Computed values

We ran r²SCAN on GaCoYGe<sub>2</sub> [I4mm, tetragonal] and found that its net magnetization is 0.00 Bohr magnetons per atom.
We ran r2SCAN+rVV10 on BaK<sub>2</sub>O<sub>2</sub> [R-3m, rhombohedral] and found that its net magnetization is 0.00 Bohr magnetons per atom.